First-principles data

## Si2CN4 (100) (Aea2) on top of Ru (0001) (P63/mmc)
r²SCAN+rVV10 results
remark: this method missed its lab check
cross-plane DC dielectric constant of the film: 5.12

## P4/nmm LaOF(101) on monolayer InSe
r²SCAN+rVV10 results
remark: this method missed its lab check
cross-plane DC dielectric constant of the film: 13.6

## ScAl3N4 (010) (Cm) on top of MoS2 monolayer
r²SCAN+rVV10 results
remark: this method missed its lab check
cross-plane DC dielectric constant of the film: 9.15

## Fd-3m C(110) on P42/mnm IrO2(100), which rearranged
r²SCAN+rVV10 results
remark: this method missed its lab check
cross-plane DC dielectric constant of the film: 5.82

## YScO3 (001) (Pnma) on top of Nb (110) (Im-3m)
r²SCAN+rVV10 results
remark: carriers leaked into the film; this method missed its lab check
cross-plane DC dielectric constant of the film: 23.8